1.5×10²¹ cm⁻³ As-doped Si3Ge (P-4m2 host, Si-site dopant fraction 4.17%), ordered alloy, periodic array of neutral dopants, site beside 2 Si and 2 Ge, at the undoped r2SCAN lattice, site symmetry mm2, no spin-orbit coupling | LAK on r²SCAN geometries (remark: not checked against measurements; another form is close in energy, and other methods may prefer it) | ΔE_VBM (doped minus undoped, host cores aligned) -0.099 eV | unfolded spectral weight of the valence band maximum 98 % | As character of the VBM 3.0 % | EC(doped) − EC(undoped) with the host cores aligned -0.075 eV | spectral weight retained by the conduction band edge 99 % | percentage contribution of arsenic to the conduction band minimum (CBM) 3.4 %
3C-SiC (F-43m) with P on 1.56% of the C sites (7.6×10²⁰ cm⁻³), periodic array of neutral dopants, at the undoped r2SCAN lattice, no spin-orbit coupling | TASK on r²SCAN geometries (remark: not checked against measurements) | ΔE_VBM (doped minus undoped, host cores aligned) -0.007 eV | unfolded spectral weight of the valence band maximum 99 % | P character of the VBM 2.2 % | EC(doped) − EC(undoped) with the host cores aligned -0.081 eV | spectral weight retained by the conduction band edge 99 % | percentage contribution of phosphorus to the conduction band minimum (CBM) 1.8 %
ZnO:Hf (P63mc, [Hf] = 2.6×10²¹ cm⁻³, 6.25% of Zn sites), neutral dopants in a periodic supercell, undoped r2SCAN lattice parameters, without SOC | LAK on r²SCAN geometries (remark: not checked against measurements) | ΔE_VBM (doped minus undoped, host cores aligned) 0.045 eV | unfolded spectral weight of the valence band maximum 67 % | Hf character of the VBM 0.1 % | EC(doped) − EC(undoped) with the host cores aligned -0.138 eV | spectral weight retained by the conduction band edge 97 % | percentage contribution of hafnium to the conduction band minimum (CBM) 3.4 %
4H-SiC (P63mc) with B on 2.08% of the Si sites (1.0×10²¹ cm⁻³), periodic array of neutral dopants, site beside 4 C (hexagonal), at the undoped r2SCAN lattice, site symmetry 3m, no spin-orbit coupling | LAK on r²SCAN geometries (remark: not checked against measurements; another form is close in energy, and other methods may prefer it) | ΔE_VBM (doped minus undoped, host cores aligned) 0.117 eV | unfolded spectral weight of the valence band maximum 96 % | B character of the VBM 1.2 % | EC(doped) − EC(undoped) with the host cores aligned 0.087 eV | spectral weight retained by the conduction band edge 99 % | percentage contribution of boron to the conduction band minimum (CBM) 0.1 %
heavily Sn-doped Si3Ge (P-4m2) with 2.08% substitution on the Si sublattice (7.5×10²⁰ cm⁻³), ordered alloy, periodic array of neutral dopants, site beside 2 Si and 2 Ge, at the undoped r2SCAN lattice, site symmetry mm2, no spin-orbit coupling | LAK on r²SCAN geometries (remark: not checked against measurements; another form is close in energy, and other methods may prefer it) | ΔE_VBM (doped minus undoped, host cores aligned) 0.034 eV | unfolded spectral weight of the valence band maximum 98 % | Sn character of the VBM 3.7 % | EC(doped) − EC(undoped) with the host cores aligned 0.001 eV | spectral weight retained by the conduction band edge 98 % | percentage contribution of tin to the conduction band minimum (CBM) 1.8 %
Si (Fd-3m) doped with 1.85 at.% substitutional As (9.2×10²⁰ cm⁻³), neutral dopants in a periodic supercell, undoped r2SCAN lattice parameters, without SOC | LAK on r²SCAN geometries (remark: not checked against measurements) | ΔE_VBM (doped minus undoped, host cores aligned) -0.061 eV | unfolded spectral weight of the valence band maximum 99 % | As character of the VBM 1.6 % | EC(doped) − EC(undoped) with the host cores aligned -0.073 eV | spectral weight retained by the conduction band edge 94 % | percentage contribution of arsenic to the conduction band minimum (CBM) 4.5 %
In2O3 (Ia-3) with Lu on 3.12% of the In sites (9.5×10²⁰ cm⁻³), periodic array of neutral dopants, site beside 6 O, at the undoped r2SCAN lattice, site symmetry 2, no spin-orbit coupling | TASK on r²SCAN geometries (remark: not checked against measurements; another form is close in energy, and other methods may prefer it) | ΔE_VBM (doped minus undoped, host cores aligned) -0.012 eV | unfolded spectral weight of the valence band maximum 97 % | Lu character of the VBM 0.1 % | EC(doped) − EC(undoped) with the host cores aligned 0.084 eV | spectral weight retained by the conduction band edge 98 % | percentage contribution of lutetium to the conduction band minimum (CBM) 0.8 %
1.5×10²¹ cm⁻³ Sn-doped Si3Ge (P-4m2 host, Si-site dopant fraction 4.17%), ordered alloy, periodic array of neutral dopants, site beside 2 Si and 2 Ge, at the undoped r2SCAN lattice, site symmetry mm2, no spin-orbit coupling | TASK on r²SCAN geometries (remark: not checked against measurements; another form is close in energy, and other methods may prefer it) | ΔE_VBM (doped minus undoped, host cores aligned) 0.067 eV | unfolded spectral weight of the valence band maximum 96 % | Sn character of the VBM 6.8 % | EC(doped) − EC(undoped) with the host cores aligned 0.001 eV | spectral weight retained by the conduction band edge 98 % | percentage contribution of tin to the conduction band minimum (CBM) 3.0 %
GaAs (F-43m) with a substitutional boron concentration of 1.4×10²¹ cm⁻³ (6.25% of the gallium sublattice), neutral dopants in a periodic supercell, undoped r2SCAN lattice parameters, without SOC | LAK on r²SCAN geometries (remark: not checked against measurements) | ΔE_VBM (doped minus undoped, host cores aligned) 0.002 eV | unfolded spectral weight of the valence band maximum 96 % | B character of the VBM 1.0 % | EC(doped) − EC(undoped) with the host cores aligned -0.180 eV | spectral weight retained by the conduction band edge 94 % | percentage contribution of boron to the conduction band minimum (CBM) 4.4 %
C-doped InAs (F-43m, 6.6×10²⁰ cm⁻³, 3.7% of In sites substituted), neutral dopant repeated periodically, cell clamped at the dopant-free r2SCAN+rVV10 lattice, SO coupling ignored | TASK on r²SCAN geometries (remark: not checked against measurements; its carriers are neither clearly free nor bound) | ΔE_VBM (doped minus undoped, host cores aligned) -0.022 eV | unfolded spectral weight of the valence band maximum 94 % | C character of the VBM 0.3 %
Si3Ge (P-4m2) with Sn on 12.5% of the Ge sites (1.5×10²¹ cm⁻³), ordered alloy, periodic array of neutral dopants, at the undoped r2SCAN lattice, no spin-orbit coupling | HSE06 on r²SCAN geometries (remark: not checked against measurements) | ΔE_VBM (doped minus undoped, host cores aligned) 0.055 eV | unfolded spectral weight of the valence band maximum 97 % | Sn character of the VBM 7.0 % | EC(doped) − EC(undoped) with the host cores aligned -0.020 eV | spectral weight retained by the conduction band edge 98 % | percentage contribution of tin to the conduction band minimum (CBM) 6.7 %
Se-doped InAs (F-43m, 2.8×10²⁰ cm⁻³, 1.56% of As sites substituted), neutral dopant repeated periodically, cell clamped at the dopant-free r2SCAN+rVV10 lattice, SO coupling ignored | TASK on r²SCAN geometries (remark: not checked against measurements) | ΔE_VBM (doped minus undoped, host cores aligned) -0.032 eV | unfolded spectral weight of the valence band maximum 98 % | Se character of the VBM 0.5 % | EC(doped) − EC(undoped) with the host cores aligned -0.047 eV | spectral weight retained by the conduction band edge 99 % | percentage contribution of selenium to the conduction band minimum (CBM) 0.7 %
GaAs (F-43m) with a substitutional cadmium concentration of 1.4×10²¹ cm⁻³ (6.25% of the gallium sublattice), neutral dopants in a periodic supercell, undoped r2SCAN lattice parameters, without SOC | DFT-r2SCAN (remark: not checked against measurements) | ΔE_VBM (doped minus undoped, host cores aligned) 0.171 eV | unfolded spectral weight of the valence band maximum 92 % | Cd character of the VBM 4.3 % | EC(doped) − EC(undoped) with the host cores aligned 0.131 eV | spectral weight retained by the conduction band edge 94 % | percentage contribution of cadmium to the conduction band minimum (CBM) 1.2 %
SiGe (F-43m) with P on 0.926% of the Ge sites (2.2×10²⁰ cm⁻³), ordered alloy, periodic array of neutral dopants, at the undoped r2SCAN lattice, no spin-orbit coupling | LAK on r²SCAN geometries (remark: not checked against measurements) | ΔE_VBM (doped minus undoped, host cores aligned) -0.018 eV | unfolded spectral weight of the valence band maximum 99 % | P character of the VBM 0.3 % | EC(doped) − EC(undoped) with the host cores aligned -0.030 eV | spectral weight retained by the conduction band edge 97 % | percentage contribution of phosphorus to the conduction band minimum (CBM) 1.6 %
3C-SiC (F-43m) with Sn on 0.926% of the Si sites (4.5×10²⁰ cm⁻³), periodic array of neutral dopants, at the undoped r2SCAN lattice, no spin-orbit coupling | LAK on r²SCAN geometries (remark: not checked against measurements) | ΔE_VBM (doped minus undoped, host cores aligned) 0.007 eV | unfolded spectral weight of the valence band maximum 97 % | Sn character of the VBM 1.1 % | EC(doped) − EC(undoped) with the host cores aligned 0.001 eV | spectral weight retained by the conduction band edge 99 % | percentage contribution of tin to the conduction band minimum (CBM) 1.3 %
Sb-doped SiGe (F-43m, 3.7×10²⁰ cm⁻³, 1.56% of Si sites substituted), ordered alloy, periodically repeated neutral dopants, lattice constants fixed at the undoped r2SCAN values, no SOC | LAK on r²SCAN geometries (remark: not checked against measurements) | ΔE_VBM (doped minus undoped, host cores aligned) -0.020 eV | unfolded spectral weight of the valence band maximum 100 % | Sb character of the VBM 1.2 % | EC(doped) − EC(undoped) with the host cores aligned -0.034 eV | spectral weight retained by the conduction band edge 99 % | percentage contribution of antimony to the conduction band minimum (CBM) 3.0 %